With r2SCAN meta-GGA, we obtain for the (11-20) surface of MgSnCS in R3m (3.8 Å film) a calculated E_g (direct) of 1.262 eV.
With DFT-LDA, we obtain for a (010)-oriented film of TiSi (thickness ≈ 10 Å, Zr substituted for the outermost Ti) an electronic density of states near the Fermi level (within about 0.2 eV) of 0.683 states/eV per atom.